DFT results

Q: What does r²SCAN give for Bi at the Σ5 (001) twist grain boundary in bcc Mo (one solute atom per 0.99 nm²) (remark: this method missed its lab check)?
A: The segregation energy at the preferred site with respect to the substitutional position in bulk Mo (negative = exothermic) is -1.29 eV.